DFT results

When an O vacancy near the interface of Hf0.5Zr0.5O2/SiO2 on Si(001) (0.1 Å into the amorphous SiO2 from interface 3, the second interface of SiO2 with Hf0.5Zr0.5O2, at a site bonded to 2 Hf + 1 Zr) is calculated with TASK (remark: one site in one model; the same calculation in HSE06 missed its lab check), the ε(+1/0) − E_VBM, Si is 0.31 eV.
We ran r2SCAN-D4/SMD//B3LYP-D4 on Si-O bond breaking by HF + H3O⁺ (aqueous, SiO_xN_y cluster model Si(OSiH3)2(NH2)-OSiH3) (3 further explicit waters, etchant at 1 mol/L, its parts already together, an alternative to the lowest path found, associative path) (remark: this method missed its lab check) and found that its Gibbs free energy of activation ΔG‡ at 25 °C for the greatest climb from the reactants or any previously reached minimum is 52.7 kJ/mol.
When Ta-substituted beta-Ga2O3 (C2/m, Ga-site fraction 1.67%, dopant concentration 6.3×10²⁰ cm⁻³) (periodic array of neutral dopants, site beside 6 O, at the undoped r2SCAN lattice, no spin-orbit coupling) is calculated with LAK on r2SCAN geometries (remark: not checked against measurements), the mean energy of the second-lowest majority-spin Ta d level in the conduction band (above the valence band edge) is 4.86 eV, the bottom of the second-lowest majority-spin Ta d level in the conduction band (above the valence band edge) is 4.78 eV, the top of the second-lowest majority-spin Ta d level in the conduction band (above the valence band edge) is 5.00 eV, the filling of the second-lowest majority-spin Ta d level in the conduction band is 0.0 % and the share on Ta of the second-lowest majority-spin Ta d level in the conduction band is 68 %.
When the reaction Zr(hfac)* + Hhfac(g) → Zr(hfac)2* + H* (on O) at a top Zr atom (originally bonded to 6 O) on m-ZrO2(-111), clean surface (1.33 nm² cell) is calculated with rev-vdW-DF2//r2SCAN+rVV10 (remark: not checked against measurements; a state may be metastable), the reaction energy of the ligand's uptake is -1.92 eV.
We ran r2SCAN + defect scattering theory on Si on Cu's site in CuAl (space group C2/m) (the 4i Cu site whose nearest neighbor is Al at 2.38 Å, cell with β = 125°) (remark: not checked against measurements) and found that its Tr(Δρ_0)/(3c) (c → 0) is 7.36 μΩ cm per at.%, its specific residual resistivity along the a axis (dilute limit) is 9.78 μΩ cm per at.%, its specific residual resistivity along the b axis (dilute limit) is 5.92 μΩ cm per at.% and its residual resistivity increase per at.% of defects along [001], dilute limit is 6.36 μΩ cm per at.%.
We ran ωB97M-V/SMD//B3LYP-D4 with no outer waters on the aqueous [MoO2(H2PO4)2(H2O)2] complex (distorted octahedral, singlet, ligand bound by 2 phosphoryl O, protonated at phosphoryl O ×4; ligand, in any protonation state: phosphate) and found that its lowest Wiberg bond order from Mo to the ligand's phosphoryl O is 0.56, its highest Wiberg bond order from Mo to the ligand's phosphoryl O is 0.58, its Wiberg bond order, Mo–oxo (minimum) is 1.82, its largest Mo=O Wiberg bond index is 1.84, its minimum Mo–water Wiberg bond order is 0.15 and its maximum Mo–OH₂ Wiberg bond index is 0.22.
When the reaction HfCpCl3 → Hf(C5H5)Cl2* + Cl* (HfCpCl3 = trichloro(cyclopentadienyl)hafnium) on bare Pt(111) surface (1.07 nm² cell) is calculated with optB88-vdW//r2SCAN+rVV10 (remark: not checked against measurements; its electronic state is in doubt), the ΔE_rxn (separated reactants → adsorbed products) is -1.58 eV.
When a substitutional titanium impurity at the silicon site in sinoite (disilicon dinitride oxide) is calculated with r2SCAN (remark: this charge state isn't settled), the closest titanium–oxygen distance, charge state +1 is 1.84 Å and the off-center displacement of Ti (charge state +1) is 0.13 Å.
We ran binary-encounter-Bethe (BEB) theory on Hartree-Fock orbitals with an ωB97M-V threshold on gaseous MoCl3(OMe) (name: trichloro(methoxo)molybdenum) (remark: not checked against measurements; Hartree-Fock's electronic state may differ from DFT's) and found that its maximum total electron-impact ionization cross section is 16.8 Å² and its electron kinetic energy at the ionisation cross-section peak (E_peak) is 78 eV.
When V_Al–V_Sc complex in cubic scandium trialuminide (Al3Sc) (space group Pm-3m) is calculated with PBEsol (remark: the same calculation in r2SCAN missed its lab check on diffusion in compounds), the effective defect formation energy in the stoichiometric compound at 300 °C is 2.57 eV.
When the reaction SiH3SiH2* → SiH3* + SiH2* on Mo(321) is calculated with harmonic transition-state theory on RPBE//rev-vdW-DF2 (remark: an adsorbate has partly split; the barrier may be far too high, as the path may not begin at the reactant's lowest pose), the lg(k_fwd/s⁻¹) at 200 °C is 4.9, the lg(k_fwd/s⁻¹) at 300 °C is 6.3 and the lg(k_fwd/s⁻¹) at 400 °C is 7.2.
When the reaction Al* + F* + CH4(g) → Al(CH3)* + HF(g) at a top Al atom (originally bonded to 5 F) on (01-12) surface of α-AlF3 at its pentacoordinate site (1.92 nm² cell) is calculated with HSE06-D3(BJ)//r2SCAN+rVV10 (remark: not checked against measurements; a state may be metastable), the reaction energy of the ligand's uptake is 2.76 eV.
We ran r2SCAN on grain-boundary Si in bcc W, S3 (112)[1-10] symmetric tilt boundary (one solute atom per 0.74 nm²) (remark: only its sign was checked against measurements) and found that its Rice-Wang change in work of separation per solute atom, solute at its most stable site on either fracture surface (negative if embrittling) is -1.79 eV and its solute-induced change in work of separation, with the solute at its most stable site on either fracture surface is -0.39 J/m^2.
We ran r2SCAN on a Zn atom (bonded to 4 O; 3.67 Å from the defect) at an O vacancy holding one H (charge +1; as H on metal; the missing O was bonded to 2 Ga and 1 Zn; nearest metals Ga at 1.7 Å, Zn at 1.8 Å, Ga at 3.0 Å, Zn at 3.5 Å and Zn at 3.5 Å) in amorphous gallium-zinc oxide (1:5 Ga:Zn) (remark: such values missed their lab check; a learned potential made the glass; includes a lasting rearrangement of the glass) and found that its ⁶⁷Zn NMR quadrupolar coupling parameter C_Q is 32.7 MHz and its EFG asymmetry parameter η is 0.14.
We ran r2SCAN+rVV10 on the reaction In-O + H2O → In-OH + H-O of one molecule with one In-O bond in amorphous phase of InGaZnO4 (at one 2.09 Å bond picked as typical, with the attacked In bonded to 5 O, and the leaving O to 1 Ga, 1 Zn and 1 In at angles of 102° and 137° to the bond) (remark: barely checked against measurements; a learned potential made the glass; other bonds change too; probably about 0.2 eV too low, to judge by coupled cluster on molecules; the search is unsure in glasses with a metal; the attacked bond doesn't fully break) and found that its E(TS) − E(free molecule) − E(empty glass) is 1.10 eV.
When an In atom (bonded to 6 O at 2.16 to 2.32 Å) in amorphous In-Ga-Zn-O (In:Ga:Zn = 3:1:1) (defect-free, quenched sample 2) is calculated with r2SCAN with semicore states (remark: such values missed their lab check, which had only other elements; a learned potential made the glass; the sign means little, as η is near 1), the quadrupole coupling constant C_Q of ¹¹⁵In is 161 MHz.
When an O atom (bonded to 2 Al at 1.79 to 1.89 Å and 1 Zn at 1.90 Å; 2.9 Å from the defect's centre; 0.1 Å into the amorphous InGaZn4O7 from the interface) at C on O's site with added H (charge +3; 1.8 Å into the amorphous InGaZn4O7 from the interface) in a stack of Al2O3 on InGaZn4O7 (both amorphous) is calculated with PBEsol ΔSCF on HSE06 geometries (remark: atoms' shifts narrowly missed their lab check; one small model of the interface; includes a wider rearrangement of the stack; a lower structure may be missing), the O 1s CLS vs. mean BE inside defect-free a-InGaZn4O7 is 0.53 eV, the O 1s initial-state shift with respect to the average binding energy in the interior of the amorphous InGaZn4O7 without the defect is -0.32 eV and the screening contribution to the O 1s binding-energy shift with respect to the average inside the a-InGaZn4O7 without the defect is 0.85 eV.
When (2,4-dimethylpentadienyl)(ethylcyclopentadienyl)ruthenium adsorbed on a full inhibitor layer of acetic acid (bound by AcOH + OH* → C2H3O2* + H2O; 0.7 per nm²) on SiOCH, modeled as methylated amorphous SiO2 with 2.8 Si-CH3 and 1.4 OH per nm² (1.45 nm² cell) is calculated with transition-state theory on rev-vdW-DF2//r2SCAN+rVV10 (remark: not checked against measurements; one patch of a glass that a learned potential made; the slab may have a lower form; with estimated vibrations), the log10(k_des/s⁻¹) for molecular desorption at 150 °C is 12.8.
When CH3CH2CH3 on N-terminated ε-TaN(10-11) is calculated with r2SCAN+rVV10//rev-vdW-DF2 (remark: the same calculation in rev-vdW-DF2 missed its lab check), the surface binding energy of the adsorbate, E_b (negative if bound) is -0.81 eV and the formation energy ΔE_f with respect to gaseous CH4 and H2 is 0.70 eV.
We ran HSE06 on cubic Os1 Zr1 (space group Pm-3m) (r2SCAN structure) and found that its ρ₀λ product (constant mean free path approximation) is 23.9 ×10⁻¹⁶ Ω m².
When a surface O atom (bonded to Zr, and to Zr of the adsorbate; accepting an H bond from O; 0.4 Å above the adsorbate-free surface's top heavy atom) beside the adsorbed product of the step O-Zr(NMe2)3* + O3 → O-Zr(NMe2)2(NMeCH2-OOOH)* (earlier: Zr(NMe2)4 binds at O-H and loses NMe2 as HNMe2) on hydroxylated m-ZrO2(-111) at a bridging OH coverage of 4.5 nm⁻² (coverage 0.75 per nm²) is calculated with r2SCAN+rVV10 (remark: the product may have lower forms), the bonded O–Zr distance is 2.09 Å, the substrate–adsorbate bond distance d(O–Zr) is 1.91 Å and the H···A contact length of the accepted hydrogen bond (D = O) is 2.02 Å.
When an O atom (bonded to 1 In and 3 Zn at 1.89 to 2.23 Å) in amorphous In-Ga-Zn-O (In:Ga:Zn = 2:1:3) (defect-free, quenched sample 1) is calculated with HSE06 on r2SCAN geometries (remark: such values missed their lab check; a learned potential made the glass), the oxygen-17 quadrupolar coupling C_Q is -2.76 MHz.
We ran optB88-vdW//r2SCAN+rVV10 on HfCl4 adsorbed on a full inhibitor layer of acetic acid (bound by AcOH + OH* → C2H3O2* + H2O; 4.1 per nm²), less one molecule per cell, on amorphous MoO3, OH coverage 4.1 nm⁻² (native MoOx model) (1.46 nm² cell) (remark: not checked against measurements; a better pose may have been missed; a structure isn't fully relaxed; one patch of a glass that a learned potential made; the reference layer relaxed to a lower form) and found that its adsorption energy of the intact molecule, negative when bound is -1.07 eV.
We ran rev-vdW-DF2//r2SCAN+rVV10 on the reaction Cl* + B2H6 → H* + B2H5Cl on Cl-terminated Si(100)-(2×1), one Cl per surface dimer atom (1.18 nm² cell) (remark: not checked against measurements) and found that its ΔE_rxn (separated reactants → adsorbed products) is 0.01 eV, its ΔE_rxn (separated reactants → separated products) is 0.26 eV and its byproduct desorption energy, E_des is 0.25 eV.
When an isolated Cl⁰–Ni⁰ atom pair (lowest electronic state found, spin-unrestricted) is calculated with scalar-relativistic r2SCAN, the total spin squared ⟨S²⟩ at an interatomic distance of 1.8 Å is 0.79.
We ran optB88-vdW//rev-vdW-DF2 on an adlayer of Me-amd on Al-terminated θ-CuAl2(001) (1.46 nm² cell, Me-amd: N,N'-dimethylacetamidinate) (remark: not checked against measurements; the surface itself rearranges; at best metastable in rev-vdW-DF2; may be far too high, as forms that rebuild the surface were set aside) and found that its integral formation energy per adsorbate at 4.8 nm⁻² coverage, vs. CH4(g), NH3(g) and H2(g) is 3.70 eV.
When the reaction SiClF3* → SiClF2* + F* on Si-terminated NbSi2(10-12) is calculated with harmonic transition-state theory on optB88-vdW//rev-vdW-DF2 (remark: the same calculation in rev-vdW-DF2 missed its lab check on barriers), the lg(k_fwd/s⁻¹) at 200 °C is 4.3, the lg(k_fwd/s⁻¹) at 300 °C is 5.6, the lg(k_fwd/s⁻¹) at 400 °C is 6.5, the 300 °C reverse rate constant per site at unit coverages, log10(k/s⁻¹) is 3.2 and the base-10 logarithm of the reactive sticking coefficient at 300 °C is -7.2.
We ran RPBE//r2SCAN+rVV10 on the etch reaction InF3(s) + H(Me2amd)(g) → InF2(Me2amd)(g) + HF(g) (Me2amd = N,N'-dimethylacetamidinate) of InF3 bulk (space group R-3c) (remark: only r2SCAN+rVV10 has a lab check's verdict) and found that its net reaction energy per atom removed is 1.43 eV.
When the aqueous [Al(C3H2O4)2(H2O)2]⁻ ion (octahedral, singlet, ligand bound by 4 carboxyl O; ligand, in any protonation state: malonate) is calculated with B3LYP-D4/C-PCM with 12 explicit outer waters, the average Al–O(carboxyl) bond length is 1.881 Å, the average Al–OH₂ bond length is 1.916 Å, the number of hydrogen bonds accepted from the solute by outer-shell water molecules is 4 and the number of hydrogen bonds donated to the solute by outer-shell water molecules is 8.
When the gas-phase reaction GaH2(SH) → GaH + H2S is calculated with ωB97M-V//PBE0-D3(BJ) (remark: not checked against measurements), the enthalpy of activation at 298 K (one step) is 239.2 kJ/mol, the activation Gibbs energy ΔG‡ at 298 K and 1 bar for a single step is 235 kJ/mol, the activation Gibbs energy ΔG‡ at 500 K and 1 bar for a single step is 232 kJ/mol and the activation Gibbs energy ΔG‡ at 700 K and 1 bar for a single step is 230 kJ/mol.
When the gas-phase reaction Fe(CO)4(NCMe) → Fe(CO)3(NCMe) + CO (NCMe: acetonitrile) is calculated with ωB97M(2)//PBE0-D3(BJ) (remark: this method missed its lab check; far from the other functionals; a ground state's spin is unsure), the BDE at 298 K is 208.3 kJ/mol.
We ran B3LYP-D4/C-PCM on the second intermediate in the aqueous cleavage of the Ge-O bond of Ge(OH)3-OSiH3 (a cluster model of SiGe's oxide) by HF (3 further explicit waters, etchant at 1 mol/L, associative path; at this point: adduct) and found that its Ge–O distance to the leaving group is 2.016 Å, its new Ge–F bond length is 1.840 Å and its angle subtended at the central atom by the added group and the leaving group is 176 deg.